RPBE gives AlAs in F-43m, #216 (under (001)[110] shear, all other stress components relaxed) a shear component of the Cauchy stress at an imposed shear strain of 1.4% of 0.71 GPa, a shear component of the Cauchy stress at an imposed shear strain of 3.5% of 1.76 GPa, a shear component of the Cauchy stress at an imposed shear strain of 7% of 3.49 GPa, a shear component of the Cauchy stress at an imposed shear strain of 10.5% of 5.13 GPa, a shear component of the Cauchy stress at an imposed shear strain of 14% of 6.65 GPa and a shear component of the Cauchy stress at an imposed shear strain of 17.5% of 8.02 GPa.
DFT-PBEsol gives the band of the Si-O stretch of OH bonded to Si (mixed with the motion of the slab's own bonds; bend of OH bonded to Si; the higher in wavenumber of 2 such; 6 modes per cell) at the reacting site after the step O-SiMe3* + BCl3 → O-BCl2* + SiMe3Cl (earlier: SiMe3(NMe2) binds at O-H and loses NMe2 as HNMe2) on alpha-cristobalite SiO₂ (101) surface carrying 4.9 × 10¹⁴ single silanols/cm² (supercell cross-section 1.6 nm²) (remark: not checked against measurements; the product may have lower forms; rough, from few k-points) a sum of the two in-plane components of the infrared intensity per cell of 350 km/mol.
HISS gives Hf on In's site next to a vacancy of O in bixbyite In2O3 in Ia-3 (on the In site with 6 O neighbours at a mean 2.19 Å, net spin 0 μB at charge +3 and 1 μB at charge +2) (remark: the pair isn't bound at some charges; the host also self-traps holes; such values missed their lab check) a 0 K emission peak width (FWHM) for capture of a VBM hole by the +2 charge state of 0.45 eV.
ωB97M-V//r²SCAN+rVV10 gives the reaction Ga* + F* + H2O(g) → Ga(OH)* + HF(g) at a top Ga atom (originally bonded to 5 F) on GaF3(01-12) at its fivefold site (2.01 nm² cell) (remark: not checked against measurements) a ΔE_uptake of the ligand of -0.32 eV.
r²SCAN+rVV10//rev-vdW-DF2 gives CF₃C(O)CO* dissociation into CF₃CO* and CO* on Ir(100) (remark: the same calculation in rev-vdW-DF2 missed its lab check) an energy barrier for the surface reaction from the adsorbed initial state of 0.19 eV.
DFT-HSE06 predicts that Nb on Zr's site next to Si on Zr's site in monoclinic ZrO2 in P21/c (charge 0, spin 1/2, about C1 symmetry, nucleus: Zr with 7 O at 2.03 to 2.36 Å, 3.5 Å from the atom with the most spin) (remark: not checked against measurements) has an e²qQ/h (⁹¹Zr) of -52.1 MHz and an asymmetry parameter of the electric-field-gradient (EFG) tensor of 0.67.
RPBE on r²SCAN geometries predicts that substitutional Pt on the Ti site in amorphous Ti₄₂Si₈N₅₀ (averaged over the different sites) (remark: not checked against measurements; a learned potential made the glass; some hops don't start from their lowest state; sites were chosen for an easy hop of the host's atom) has an activation barrier for a jump into an adjacent vacant Ti site of 0.82 eV.
DD-PBE0 on HSE06 geometries predicts that Ca on Hf's site next to Ta on Hf's site in monoclinic HfO2 in P21/c (charge 0, spin 1/2, about C1 symmetry) (remark: this charge is never the stable one) has a summed spin population Σρ(Ca) of 0.01 electrons, a summed spin population Σρ(Hf) of -0.03 electrons, a summed spin population Σρ(O) of 1.01 electrons and a summed spin population Σρ(Ta) of 0.00 electrons.
RPBE on r²SCAN+rVV10 geometries gives a shorted capacitor of wurtzite Zn0.67Mg0.33O (0001) between W(110) electrodes (8 cation planes thick, ordered alloy with zigzag chains of the rarer cation, bcc W strained to fit the film, single domain) (remark: the same calculation in HSE06 missed its lab check; the electrode is strained by up to 5.7%; an interface reacted; carriers spilled into the film in r2SCAN+rVV10, so barriers and fields reflect a pinned band edge, not the interface) a conduction-band offset from the electrode Fermi level (P away from the interface) of -0.71 eV, an EC − EF at the interface that the polarisation points towards of -0.07 eV, a hole barrier height for polarization directed away from the interface of 2.53 eV and a hole barrier Φh at the interface with positive bound polarization charge of 1.89 eV.
rev-vdW-DF2 gives the band of the Si-O stretch of OH bonded to Si (2 modes per cell) at the reacting site before the step O-H* + O-MoO2Cl* → (O)2MoO2* + HCl (earlier: MoO2Cl2 binds at O-H and loses Cl as HCl) on Si(100)-(2×1), with one OH and one H on each dimer, and every OH on the same side of the row (1.2 nm² cell) an intensity-weighted mean harmonic frequency of 781 cm-1.
r²SCAN+rVV10 predicts that a 3-atom Re cluster on bare cubic TaN(100), distorted (lowest form found, unreacted with the surface) (remark: this method missed its lab check; rests on an intact structure that is metastable against reacting with the surface; the slab's magnetism may be an artefact; a soft, vacancy-free slab, unlike the real crystal) has an energy gain per atom on clustering of isolated adatoms (positive if clustering is favourable) of 1.07 eV, a detachment energy of one atom to an isolated adatom of 1.78 eV, a formation energy per atom relative to the bulk metal of 2.64 eV and a cohesive energy per atom of the adsorbed cluster, including its bonding to the surface, vs. free atoms (positive = bound) of 5.32 eV.
DFT-r2SCAN gives Os solute in MoC in P-6m2, #187 (Δμi ≤ 0 and vacancy E_f ≥ 0 as the only bounds on the rich limits, no limits from other compounds) (remark: not checked against measurements) an equilibrium Ea for interstitial diffusion from the ground-state site, Mo-rich of 10.38 eV and an equilibrium Ea for interstitial diffusion from the ground-state site, C-rich of 10.81 eV.
binary-encounter-Bethe (BEB) theory on G0W0 levels//ωB97X-D3(BJ) predicts that gaseous RhCl4 (name: rhodium tetrachloride) (remark: not checked against measurements) has a total ionisation cross section σ_ion for 100 eV electrons of 18.1 Å², a total ionisation cross section σ_ion for 200 eV electrons of 14.3 Å², a total ionisation cross section σ_ion for 500 eV electrons of 8.36 Å² and a total ionisation cross section σ_ion for 1000 eV electrons of 5.05 Å².
r²SCAN+rVV10 predicts that a surface Zn atom (bonded to 4 O; 1.3 Å below the adsorbate-free surface's top heavy atom; one of 2 alike) beside reacted HCl (split into Cl (on Zn) and H (on O)) on hydroxylated (0001) surface of wurtzite ZnO with 5.6 bridging OH groups per nm² (coverage 0.92 × 10¹⁴ cm⁻²) (remark: the slab has an unscreened polarization field; other products may be lower) has a minimum bond distance r_min(Zn–O) of 1.94 angstrom and a d_max(Zn–O) of 2.09 angstrom.
harmonic transition-state theory on r²SCAN+rVV10//rev-vdW-DF2 predicts that the reaction Cu(hfac)2* → Cu(hfac)* + hfac* on Al/Cu-terminated θ-CuAl2(101) (hfac: hexafluoroacetylacetonate) (remark: the same calculation in rev-vdW-DF2 missed its lab check on barriers; the surface itself rearranges; the program warned about an electronic state; it probably has a faster way to split; no saddle was found on the path; further bonds break past the saddle) has a log10 of the backward rate constant in site⁻¹ s⁻¹ at 300 °C and unit coverages of 0.3.
ωB97M-V/SMD//B3LYP-D4 gives the oxidation of the Si–Si bond in the silicon cluster model SiH₂(SiH₃)-SiH₃ by HO₂⁻ in aqueous solution (stepwise oxidation mechanism, 4 additional explicit waters, etchant concentration 1 mol/L) (remark: this method missed its lab check) a ΔG‡(25 °C, largest rise from reactants or any earlier minimum) of 51.8 kJ/mol, a log10 of the Eyring rate constant per bond (s⁻¹) at 25 °C and 1 M etchant of 3.7 and a per-bond log_10(k_TST/L mol⁻¹ s⁻¹) at 25 °C in the dilute limit of 3.7.